We ran r2SCAN meta-GGA on a freestanding 0.99-nm-diameter nanowire oriented along the [101̄0] direction of Cu₂Al₃ [P3̄m1] (longitudinal transport at 300 K, one 38-atom Al₂₂Cu₁₆ unit per period, from projections onto atom-centered spheres) (remark: magnetic here, unlike the bulk, perhaps spuriously; another spin state competes) and found that its ballistic conductance fraction at undercoordinated sites is 74.0 %. When a freestanding 1.3-nm-thick (0001)-oriented thin film of TaN [P6̄m2] (9 atomic layers thick, Ta-terminated top and bottom, top side covered with 6.7 ordered Cl adatoms per nm², current in the [112̄0] direction at 300 K, site-projected within atomic spheres) is calculated with r2SCAN meta-GGA (remark: a slightly lower magnetic state may exist; the adsorbed atoms are so close that they probably repel and overlap), the G_ads/G_total (ballistic, adsorbed Cl) is 0.2 %, the layer-resolved ballistic conductance fraction (layer 1 from the top, Ta plane) is 5.9 %, the layer-resolved ballistic conductance fraction (layer 2 from the top, N plane) is 0.6 %, the layer-resolved ballistic conductance fraction (layer 3 from the top, Ta plane) is 2.5 %, the layer-resolved ballistic conductance fraction (layer 4 from the top, N plane) is 0.2 % and the layer-resolved ballistic conductance fraction (layer 5 from the top, Ta plane) is 2.9 %. When a free-standing 3 nm thick (010) film of NiSi [Pnma] (18 atomic layers, with 3.5 H atoms/nm² adsorbed in an ordered layer on the top face, 300 K, current along [100], by projection on atomic spheres) is calculated with r2SCAN meta-GGA, the G_ads/G_total (ballistic, adsorbed H) is 0.1 %, the ballistic conductance projected onto layer 1 from the top (Ni + Si), normalized to the total is 6.2 %, the ballistic conductance projected onto layer 2 from the top (Ni + Si), normalized to the total is 4.9 %, the ballistic conductance projected onto layer 3 from the top (Ni + Si), normalized to the total is 5.1 %, the ballistic conductance projected onto layer 4 from the top (Ni + Si), normalized to the total is 5.1 % and the ballistic conductance projected onto layer 5 from the top (Ni + Si), normalized to the total is 5.2 %. We ran r2SCAN meta-GGA on a free-standing 0.82 nm diameter [0001] nanowire of VSi2 [P6222] (27 atoms per repeat, as V9Si18, 300 K, current along the wire, by projection on atomic spheres) (remark: magnetic here, unlike the bulk, perhaps spuriously) and found that its ballistic conductance fraction at undercoordinated sites is 82.0 %. When a freestanding 0.7-nm-thick (001)-oriented thin film of Pt₂Si [I4/mmm] (5 atomic layers, Si-terminated on both sides, T = 300 K, transport along [010], projected onto atomic spheres) is calculated with r2SCAN meta-GGA, the layer-resolved ballistic conductance fraction (layer 1 from the top, Si plane) is 10.8 %, the layer-resolved ballistic conductance fraction (layer 2 from the top, Pt plane) is 37.6 % and the layer-resolved ballistic conductance fraction (layer 3 from the top, Si plane) is 3.2 %. When a freestanding 3.1-nm-thick (110)-oriented thin film of PtAl [P2₁3] (film of 54 atomic layers, two Al-terminated surfaces cut 0.65 Å above the underlying Al/Pt layer, conduction along [001] at 300 K, site-projected using atomic spheres) is calculated with r2SCAN meta-GGA, the layer-resolved ballistic conductance fraction (layer 49 from the top, Al plane) is 0.4 %, the ballistic conductance projected onto layer 50 from the top (Al + Pt), normalized to the total is 3.4 %, the layer-resolved ballistic conductance fraction (layer 51 from the top, Pt plane) is 2.9 %, the layer-resolved ballistic conductance fraction (layer 52 from the top, Pt plane) is 3.9 %, the ballistic conductance projected onto layer 53 from the top (Al + Pt), normalized to the total is 4.5 % and the layer-resolved ballistic conductance fraction (layer 54 from the top, Al plane) is 1.0 %. When a freestanding 1.17-nm-diameter nanowire oriented along the [100] direction of PtSi [Pnma] (longitudinal transport at 300 K, one 40-atom Pt₂₀Si₂₀ unit per period, from projections onto atom-centered spheres) is calculated with r2SCAN meta-GGA (remark: partly reconstructed from the ideal cut), the ballistic conductance fraction at undercoordinated sites is 58.0 %. We ran r2SCAN meta-GGA on a free-standing 3.09 nm thick (101) film of Os2Al3 [I4/mmm] (51 atomic layers, both faces Al-terminated and cut 0.59 Å above the next Al layer, 300 K, current along [010], by projection on atomic spheres) (remark: magnetic here, unlike the bulk, perhaps spuriously; functionals differ widely on its moments) and found that its layer-resolved ballistic conductance fraction (layer 19 from the top, Os plane) is 4.7 %, its layer-resolved ballistic conductance fraction (layer 20 from the top, Al plane) is 0.4 %, its layer-resolved ballistic conductance fraction (layer 21 from the top, Al plane) is 0.2 %, its layer-resolved ballistic conductance fraction (layer 22 from the top, Al plane) is 0.4 %, its layer-resolved ballistic conductance fraction (layer 23 from the top, Os plane) is 4.9 % and its layer-resolved ballistic conductance fraction (layer 24 from the top, Os plane) is 4.8 %. We ran r2SCAN meta-GGA on a freestanding 5.08-nm-thick (100)-oriented thin film of TiN [Fm3̄m] (decomposed using atomic-sphere projections, conduction along [011] at 300 K, film of 24 atomic planes) and found that its ballistic conductance projected onto layer 1 from the top (Ti + N), normalized to the total is 3.9 %, its ballistic conductance projected onto layer 2 from the top (Ti + N), normalized to the total is 4.5 %, its ballistic conductance projected onto layer 3 from the top (Ti + N), normalized to the total is 4.0 %, its ballistic conductance projected onto layer 4 from the top (Ti + N), normalized to the total is 4.1 %, its ballistic conductance projected onto layer 5 from the top (Ti + N), normalized to the total is 4.2 % and its ballistic conductance projected onto layer 6 from the top (Ti + N), normalized to the total is 4.1 %.